Calculated properties

According to DFT-r2SCAN, Ba2Co4Ge3As (space group Amm2) has a volume of 20.3 Å^3/atom.